Simulation summary

heavily Ta-doped In₂O₃ (Ia-3) with 3.12% substitution on the In sublattice (9.5×10²⁰ cm⁻³), r2SCAN cell dimensions of the dopant-free crystal, periodic neutral dopants on 6-coordinate sites with O ligands, local point group 2, spin-orbit effects excluded by LAK on r²SCAN geometries (remark: not checked against measurements; another form is close in energy, and other methods may prefer it) -> Fermi level above the conduction band edge 1.570 eV
As-doped 3C-SiC (F-43m) with 3.7% of the Si sites substituted (1.8×10²¹ cm⁻³), periodic dopants in the neutral charge state, lattice vectors of the r2SCAN-relaxed undoped host, spin-orbit effects omitted by r²SCAN (remark: not checked against measurements) -> Fermi level above the conduction band edge (undoped host with as many electrons in rigid bands) 0.711 eV, density of states at the Fermi level (undoped host with as many electrons in rigid bands) 4.3e+21 per eV per cm³
Bi-doped 3C-SiC (F-43m) with 6.25% of the Si sites substituted (3.0×10²¹ cm⁻³), periodic dopants in the neutral charge state, lattice vectors of the r2SCAN-relaxed undoped host, spin-orbit effects omitted by r²SCAN (remark: not checked against measurements) -> Fermi level above the conduction band edge 0.898 eV
GaAs (F-43m) with Te on 6.25% of the As sites (1.4×10²¹ cm⁻³), periodic array of neutral dopants, at the undoped r2SCAN lattice, no spin-orbit coupling by TASK on r²SCAN geometries (remark: not checked against measurements; the sampled k-points may miss some valleys) -> Fermi level above the conduction band edge (undoped host with as many electrons in jellium) 0.802 eV
tungsten-doped SnO₂ (space group P42/mnm) with 6.25% of the tin substituted (1.7×10²¹ dopant atoms/cm³), periodic dopants in the neutral charge state, lattice vectors of the r2SCAN-relaxed undoped host, spin-orbit effects omitted by r²SCAN (remark: not checked against measurements; dopant states pin the Fermi level, so the carrier count is an estimate) -> Fermi level above the conduction band edge (undoped host with as many electrons in rigid bands) 1.149 eV, density of states at the Fermi level (undoped host with as many electrons in rigid bands) 1.5e+21 per eV per cm³
monoclinic β polymorph of Ga₂O₃ (C2/m) with O-site Br doping (site fraction 5.56%, dopant density 3.2×10²¹/cm³), periodic array of neutral dopants, site beside 3 Ga (1 of them tetrahedral), at the undoped r2SCAN lattice, no spin-orbit coupling by r²SCAN (remark: not checked against measurements; forms that distort the whole host were lower) -> Fermi level above the conduction band edge (undoped host with as many electrons in rigid bands) 1.895 eV, density of states at the Fermi level (undoped host with as many electrons in rigid bands) 3.6e+21 per eV per cm³
heavily Sn-doped In₂O₃ (Ia-3) with 1.56% substitution on the In sublattice (4.8×10²⁰ cm⁻³), r2SCAN cell dimensions of the dopant-free crystal, periodic neutral dopants on 6-coordinate sites with O ligands, local point group -3, spin-orbit effects excluded by TASK on r²SCAN geometries (remark: not checked against measurements; another form is close in energy, and other methods may prefer it) -> Fermi level above the conduction band edge (undoped host with as many electrons in jellium) 0.761 eV
Si-doped InGaZnO₄ (R3m, 6.25% of Ga sites, 7.7×10²⁰ cm⁻³), crystal with separate Ga and Zn layers, neutral dopants in a periodic supercell, undoped r2SCAN lattice parameters, without SOC by TASK on r²SCAN geometries (remark: not checked against measurements) -> Fermi level above the conduction band edge 0.921 eV
4H-SiC:N (P63mc, [N] = 1.0×10²¹ cm⁻³, 2.08% of C sites), periodic supercell, dopant charge state q = 0, k site next to 4 Si, undoped r2SCAN cell parameters, site point group 3m, SOC not included by TASK on r²SCAN geometries (remark: not checked against measurements; another form is close in energy, and other methods may prefer it) -> Fermi level above the conduction band edge (undoped host with as many electrons in rigid bands) 0.380 eV, density of states at the Fermi level (undoped host with as many electrons in rigid bands) 6.1e+21 per eV per cm³
Si-substituted ZnO (P63mc, Zn-site dopant fraction 2.78%, dopant concentration 1.2×10²¹ cm⁻³), periodic dopants in the neutral charge state, lattice vectors of the r2SCAN-relaxed undoped host, spin-orbit effects omitted by LAK on r²SCAN geometries (remark: not checked against measurements) -> Fermi level above the conduction band edge (undoped host with as many electrons in rigid bands) 1.645 eV, density of states at the Fermi level (undoped host with as many electrons in rigid bands) 3.1e+21 per eV per cm³
substitutional Ge_(1−x)P_x (Fd-3m, x = 3.12%, [P] = 1.4×10²¹ cm⁻³), periodically repeated neutral dopants, lattice constants fixed at the undoped r2SCAN values, no SOC, L-point conduction band edge by TASK on r²SCAN geometries (remark: not checked against measurements; the sampled k-points may miss some valleys) -> Fermi level above the conduction band edge (undoped host with as many electrons in jellium) 0.553 eV
3C polytype of SiC (F-43m) in which arsenic substitutes for 1.56% of the carbon atoms (7.6×10²⁰ dopants per cm³), periodic dopants in the neutral charge state, lattice vectors of the r2SCAN-relaxed undoped host, spin-orbit effects omitted by LAK on r²SCAN geometries (remark: not checked against measurements) -> Fermi level above the conduction band edge (undoped host with as many electrons in jellium) 0.411 eV
O-doped GaN (P63mc, 1.39% of N sites substituted, 6.1×10²⁰ cm⁻³), periodic dopants in the neutral charge state, lattice vectors of the r2SCAN-relaxed undoped host, spin-orbit effects omitted by LAK on r²SCAN geometries (remark: not checked against measurements) -> Fermi level above the conduction band edge (undoped host with as many electrons in jellium) 0.931 eV
Sn-doped GaN (P63mc, 2.08% of Ga sites substituted, 9.2×10²⁰ cm⁻³), periodic dopants in the neutral charge state, lattice vectors of the r2SCAN-relaxed undoped host, spin-orbit effects omitted by LAK on r²SCAN geometries (remark: not checked against measurements) -> Fermi level above the conduction band edge (undoped host with as many electrons in rigid bands) 1.134 eV, density of states at the Fermi level (undoped host with as many electrons in rigid bands) 1.7e+21 per eV per cm³
monoclinic β polymorph of Ga₂O₃ (C2/m) with Ga-site Ta doping (site fraction 4.17%, dopant density 1.6×10²¹/cm³), periodically repeated neutral dopants, site with 6 O neighbors, r2SCAN lattice constants of the pristine host, no SOC by TASK on r²SCAN geometries (remark: not checked against measurements; dopant states pin the Fermi level, so the carrier count is an estimate) -> Fermi level above the conduction band edge (undoped host with as many electrons in rigid bands) 1.088 eV, density of states at the Fermi level (undoped host with as many electrons in rigid bands) 2e+21 per eV per cm³
InGaZnO4 (R3m) with Zr on 6.25% of the Ga sites (7.7×10²⁰ cm⁻³), crystal with Ga and Zn in separate layers, periodic array of neutral dopants, at the undoped r2SCAN lattice, no spin-orbit coupling by r²SCAN (remark: not checked against measurements) -> Fermi level above the conduction band edge (undoped host with as many electrons in rigid bands) 1.000 eV, density of states at the Fermi level (undoped host with as many electrons in rigid bands) 1.5e+21 per eV per cm³
heavily F-doped In₂O₃ (Ia-3) with 2.08% substitution on the O sublattice (9.5×10²⁰ cm⁻³), periodic dopants in the neutral charge state, lattice vectors of the r2SCAN-relaxed undoped host, spin-orbit effects omitted by TASK on r²SCAN geometries (remark: not checked against measurements) -> Fermi level above the conduction band edge (undoped host with as many electrons in rigid bands) 1.110 eV, density of states at the Fermi level (undoped host with as many electrons in rigid bands) 1.6e+21 per eV per cm³
3C polytype of SiC (F-43m) in which tellurium substitutes for 1.56% of the carbon atoms (7.6×10²⁰ dopants per cm³), periodic dopants in the neutral charge state, lattice vectors of the r2SCAN-relaxed undoped host, spin-orbit effects omitted by LAK on r²SCAN geometries (remark: not checked against measurements) -> Fermi level above the conduction band edge (undoped host with as many electrons in rigid bands) 0.627 eV, density of states at the Fermi level (undoped host with as many electrons in rigid bands) 4e+21 per eV per cm³
heavily Hf-doped In₂O₃ (Ia-3) with 3.12% substitution on the In sublattice (9.5×10²⁰ cm⁻³), r2SCAN cell dimensions of the dopant-free crystal, periodic neutral dopants on 6-coordinate sites with O ligands, local point group 2, spin-orbit effects excluded by r²SCAN (remark: not checked against measurements; another form is close in energy, and other methods may prefer it) -> Fermi level above the conduction band edge 1.172 eV
GaAs (F-43m) with Si on 3.7% of the Ga sites (8.1×10²⁰ cm⁻³), periodic array of neutral dopants, at the undoped r2SCAN lattice, no spin-orbit coupling by TASK on r²SCAN geometries (remark: not checked against measurements) -> Fermi level above the conduction band edge (undoped host with as many electrons in rigid bands) 0.693 eV, density of states at the Fermi level (undoped host with as many electrons in rigid bands) 3.7e+21 per eV per cm³
hexagonal 2H-WS₂ (P63/mmc) with S sites 1.56% occupied by Br (5.7×10²⁰ dopants/cm³), bulk layered host at its undoped r2SCAN+rVV10 lattice constants, regularly spaced neutral dopants, without spin-orbit effects by r²SCAN on r²SCAN+rVV10 geometries (remark: not checked against measurements; the sampled k-points may miss some valleys) -> Fermi level above the conduction band edge (undoped host with as many electrons in jellium) 0.135 eV
crystalline InGaZnO₄ (R3m) at a substitutional Zr doping level of 3.1×10²¹/cm³ (Zn-site fraction 25%), crystal with separate Ga and Zn layers, neutral dopants in a periodic supercell, undoped r2SCAN lattice parameters, without SOC by r²SCAN (remark: not checked against measurements; the Fermi level is uncertain) -> Fermi level above the conduction band edge 2.494 eV
4H-SiC (P63mc) with Sb on 2.78% of the C sites (1.3×10²¹ cm⁻³), periodic array of neutral dopants, site beside 4 Si (hexagonal), at the undoped r2SCAN lattice, site symmetry 3m, no spin-orbit coupling by TASK on r²SCAN geometries (remark: not checked against measurements; another form is close in energy, and other methods may prefer it) -> Fermi level above the conduction band edge (undoped host with as many electrons in rigid bands) 0.431 eV, density of states at the Fermi level (undoped host with as many electrons in rigid bands) 7.2e+21 per eV per cm³
Bi-doped SiGe (F-43m, 3.7×10²⁰ cm⁻³, 1.56% of Si sites substituted), ordered alloy phase, periodic dopants in the neutral charge state, undoped r2SCAN lattice vectors, spin-orbit effects omitted by TASK on r²SCAN geometries (remark: not checked against measurements) -> Fermi level above the conduction band edge (undoped host with as many electrons in rigid bands) 0.148 eV, density of states at the Fermi level (undoped host with as many electrons in rigid bands) 3.6e+21 per eV per cm³